orthorhombic perovskite KNbO$_{3}$
functional: r²SCAN+rVV10
theoretical density: 4.65 g/cm^3
formation energy ΔE$_{cp}$ relative to the most competing phases: -90 meV atom⁻¹
cohesive energy E$_{c}$: 6.06 eV per atom
experimental value: density = 4.62 g/cm³ (distorted perovskite)

manganese iron silicide MnFe$_{4}$Si$_{3}$ (space group Im-3m, cubic)
functional: r2SCAN
theoretical density: 7.25 g/cm^3
formation energy ΔE$_{cp}$ relative to the most competing phases: 44 meV atom⁻¹
cohesive energy E$_{c}$: 4.73 eV per atom
density of states at the Fermi level: 0.27 per eV per atom

lanthanum gallium telluride La$_{5}$GaTe$_{4}$ (space group I4/m, tetragonal)
functional: PBEsol
theoretical density: 6.57 g/cm^3
formation energy ΔE$_{cp}$ relative to the most competing phases: 6 meV atom⁻¹
density of states at the Fermi level: 0.50 per eV per atom

intermetallic NaCd (space group Fd-3m, cubic)
functional: r2SCAN
theoretical density: 4.69 g/cm^3
formation energy ΔE$_{cp}$ relative to the most competing phases: 10 meV atom⁻¹
cohesive energy E$_{c}$: 1.18 eV per atom
density of states at the Fermi level: 0.40 per eV per atom